Simulation summary

Fe2 Na2 O1 Se2 [I4/mmm], parallel spin configuration
functional: GAM
net magnetization: 1.1 μB per atom

MnCdS2 [P-4m2], on the lattice of MnCoS2
functional: rev-vdW-DF2
net magnetization: 1.1 μB per atom

Bi1 Gd4 N4 Sb1 [P4/mmm], with the lattice vectors of Gd4BiSbO4
functional: HSE06
net magnetization: 2.5 μB per atom

tetragonal rutile vanadium dioxide
functional: r2SCAN
net magnetization: 0.3 μB per atom

Mo2 O8 Ti1 V1 [Cmmm]
functional: r2SCAN
remark: not the ground state
net magnetization: 0.2 μB per atom

FeGe2 [C2/m]
functional: r2SCAN
net magnetization: 0.4 μB per atom

Br6 K1 V2 [P-31m], magnetic ordering: ferromagnetic
functional: r2SCAN
net magnetization: 0.6 μB per atom

bcc iron [Im-3m]
functional: r2SCAN
net magnetization: 2.6 μB per atom
experiment: saturation moment per atom 2.22 μB (ground state)

L12 PtCo3, under biaxial strain of -0.8% in the (110) plane
functional: TM
net magnetization: 1.4 μB per atom

Fe1 Ni3 V2 [P4/mmm]
functional: r2SCAN
net magnetization: 0.6 μB per atom

Hf2 S2 Se4 V1 [P-3m1], uniaxial strain ε = -1.6% along [0001]
functional: r2SCAN+D3(BJ)+SOC
net magnetization: 0.1 μB per atom

TaMoCo [I4mm]
functional: vdW-DF-cx
net magnetization: 0.4 μB per atom

Co1 Ir1 Ti4 [P4/mmm]
functional: vdW-DF
remark: doubtful
net magnetization: 0.0 μB per atom

Se8 V1 W3 [P-6m2], under biaxial strain of -1.6% in the (10-10) plane
functional: rev-vdW-DF2
net magnetization: 0.1 μB per atom

Co5 Ga3 [Cmmm]
functional: r2SCAN
net magnetization: 0.8 μB per atom

Ge1 Os3 [Pm-3m]
functional: PBEsol
net magnetization: 0.2 μB per atom